Calculated properties

## cyclo[CCH(O)CH2CHCHCH]* + O* → cyclo[CCH(O)CHCHCHCH]* + OH* on Ru(10-11)
harmonic transition-state theory on rev-vdW-DF2 results
remark: this method missed its lab check on barriers; a much lower path may exist
common logarithm of the rate constant of the forward reaction in s⁻¹ per site, at 200 °C and unit coverages: -2.8
common logarithm of the rate constant of the forward reaction in s⁻¹ per site, at 300 °C and unit coverages: 0.0
common logarithm of the rate constant of the forward reaction in s⁻¹ per site, at 400 °C and unit coverages: 2.0
log10 of the backward rate constant in site⁻¹ s⁻¹ at 300 °C and unit coverages: 0.5